Ca3YRh8 (#160) by DFT (r2SCAN) → ħω_p 4.56 eV, Fermi-surface rms average of v_F 3.91 ×10⁵ m/s, ρλ 10.3 ×10⁻¹⁶ Ω m², smallest principal plasma frequency 4.46 eV, ω_p,max 4.61 eV, resistivity–mean free path product along the best axis 10.0 ×10⁻¹⁶ Ω m²